Calculated properties

Ga2Sc3N5 in C2/m, under biaxial strain of +3% in the (010) plane; r2SCAN (remark: doubtful); electron band mass: 0.50 mₑ
sulphur in Pnnm, under biaxial strain of -1.5% in the (001) plane; rev-vdW-DF2; electron band mass: 0.57 mₑ